Computed values

HO2⁻ binding to [Ga(H2O)6]³⁺ in water (giving [Ga(HO2)(H2O)5]²⁺ + H2O), ligand, in any protonation state: peroxide by PBE0-D3(BJ)/SMD//B3LYP-D4 with 12 explicit outer waters (remark: the same calculation in ωB97M-V/SMD missed its lab check; the method's mean absolute error on like measurements is 2.2 log units) -> decadic logarithm of the complexation constant at 25 °C 8.3
the gas-phase ligand exchange SiBr4 + Zn(C2H5)2 → SiBr3CH2CH3 + Zn(C2H5)Br by r²SCAN-D4//ωB97X-D3(BJ) (remark: not checked against measurements) -> enthalpy of reaction at 298 K -123.8 kJ/mol
GaP (gallium phosphide), hydrogen substituting for phosphorus, charge +2, H relaxed off the site, no free-carrier scattering by r²SCAN + T-matrix and Boltzmann transport (remark: this method missed its lab check on dopants that give free carriers; the defect's scattering is probably a little low; rough, as it's largely extrapolated to long waves; rough, as an atom is too loosely held to be harmonic) -> phononic thermal conductivity at 300 K with 1 × 10²¹ defects per cubic centimetre 8.47 W/m-K
a-Si3N4 with 4.3 NH2/nm² and 4.3 NH/nm², reaction [C2H3O2]* + Mo(cht)(CO)3 → [C2H3O2]Mo(cht)(CO)2* + CO (Mo(cht)(CO)3 = tricarbonyl(cycloheptatriene)molybdenum) at a full inhibitor layer of acetic acid (bound by AcOH + NH2* → C2H3O2* + NH3; 4.3 per nm²), 1.16 nm² cell, gas at 10 Pa by transition-state theory on ωB97M-V//r²SCAN+rVV10 (remark: not checked against measurements; its edge-sharing tetrahedra may be unusually reactive; one patch of a glass that a learned potential made; the slab has a lower form; with estimated vibrations) -> −kB d ln k_des/d(1/T) of the gaseous product at 250 °C 0.18 eV, 250 °C desorption rate constant of the gaseous product, as log10(k/s⁻¹) 12.9
OH-terminated amorphous Ta2O5 (4.7 OH nm⁻²), reaction HfCp(OMe)3 → HfC8H14O3(H)* (in which the surface's O-H bond parts, with what it took from the surface in brackets; HfCp(OMe)3 = (cyclopentadienyl)trimethoxohafnium), 1.27 nm² cell by ωB97M-V//r²SCAN+rVV10 (remark: not checked against measurements; one patch of a glass that a learned potential made; the slab has a lower form) -> adsorbed-product state energy with respect to the isolated reactants -2.40 eV
Al (aluminum) (space group Fm-3m), Pb_Al at the ISF on the (111) plane by r²SCAN (VASP) -> relaxation volume far from the fault 16.5 Å^3
gas-phase reaction MoCp(CO)2(NO) → Mo(CO)2(NO) + Cp by a collision-limit estimate on ωB97M-V//PBE0-D3(BJ) (remark: not checked against measurements; unsure, as CCSD(T) disagrees) -> log₁₀ of the upper-bound high-pressure-limit rate coefficient in s⁻¹ at 200 °C -34.3, log₁₀ of the upper-bound high-pressure-limit rate coefficient in s⁻¹ at 300 °C -24.7, log₁₀ of the upper-bound high-pressure-limit rate coefficient in s⁻¹ at 400 °C -17.9
monoclinic hafnium oxide (space group P21/c), fluorine substituting for oxygen complexed with fluorine at an interstitial site, charge -1, spin 1/2, on the O site with 3 Hf at a mean 2.08 Å, about C1 symmetry, nucleus: Hf with 6 O at 2.12 to 2.23 Å and 2 F at 2.30 to 2.65 Å, with the most spin by DD-PBE0 on HSE06 geometries -> net spin within the atom's Voronoi cell 0.298 electrons
non-crystalline Si4O5N2, reaction Si-N + NH3 → Si-NH2 + H-N of one molecule with one Si-N bond, at one 1.81 Å bond picked for a low transition state, with the attacked Si bonded to 2 O and 2 N, and the leaving N to 3 Si at angles of 86° and 150° to the bond by PBE0-D3(BJ) on r²SCAN+rVV10 geometries (remark: barely checked against measurements; a learned potential made the glass; probably about 0.2 eV too low, to judge by coupled cluster on molecules) -> ETS (vs. free gas + empty glass) 0.08 eV
the gas-phase reaction ZnCl(NMe2) → ZnCl + NMe2 by a collision-limit estimate on ωB97M-V//PBE0-D3(BJ) (remark: not checked against measurements) -> log₁₀ of the upper-bound high-pressure-limit rate coefficient in s⁻¹ at 200 °C -11.8, log₁₀ of the upper-bound high-pressure-limit rate coefficient in s⁻¹ at 300 °C -6.5, log₁₀ of the upper-bound high-pressure-limit rate coefficient in s⁻¹ at 400 °C -2.8
isolated neutral Br–Re atom pair, lowest electronic state found, relative to the separate atoms by scalar-relativistic MP2 (remark: not checked against measurements; lacks spin-orbit coupling, which matters here; less sure, as one determinant describes the pair poorly) -> interaction energy ΔE_int at 2.2 Å -2.139 eV
W (110), bare, reaction Hf(OtBu)4 → C16H35HfO4* + H* (by C-H scission; Hf(OtBu)4 = tetrakis(tert-butoxo)hafnium) at a full inhibitor layer of pyridine (bound by pyridine → C5H4N* + ½ H2; 4.7 per nm²), less one molecule per cell,, 1.48 nm² cell, gas at 10 Pa by transition-state theory on r²SCAN+rVV10 (remark: not checked against measurements; assumes that the H is carried off; the inhibitors move aside, over an unknown barrier; with estimated vibrations) -> log10 of the net rate per site in s⁻¹ at 150 °C, ignoring competing reactions -5.6, log10 of the net rate per site in s⁻¹ at 250 °C, ignoring competing reactions -5.9, log10 of the net rate per site in s⁻¹ at 350 °C, ignoring competing reactions -6.1
non-crystalline Ta2O5 confined between the (001) faces of two TiN electrodes, O atom (bonded to 1 Ta at 1.72 Å; 4.0 Å into the amorphous Ta2O5 from the electrode's outer plane) in a stack by DFT (r2SCAN) (remark: one small model of the interface) -> net atomic charge of O from Bader analysis of the ground state -0.98 e
polar orthorhombic (Pca21) HfO2 with Ca on 3.12% of the cation sites, compensating vacancies on 1.56% of the O sites and uncompensated vacancies on 1.56% of the O sites, stress-free, one quasi-random Hf31CaO62 cell by DFT (r2SCAN) (remark: not checked against measurements) -> a-axis lattice constant 5.246 Å, b-axis lattice constant 5.030 Å, c-axis length 5.072 Å
isolated neutral Ge–Lu atom pair, lowest electronic state found, classical scattering by the repulsive part of the potential, Lu striking Ge at rest, by laboratory energy by scalar-relativistic r²SCAN (remark: not checked against measurements) -> nuclear contribution to the stopping cross section at 341 eV 640 eV Å², nuclear contribution to the stopping cross section at 1023 eV 1230 eV Å², nuclear contribution to the stopping cross section at 3409 eV 2320 eV Å², nuclear contribution to the stopping cross section at 10227 eV 3910 eV Å²
gaseous Ru(CO)2(PF3), name: dicarbonyl(trifluorophosphine)ruthenium by ωB97M-V without VV10//ωB97X-D3(BJ) -> dipole moment 2.59 D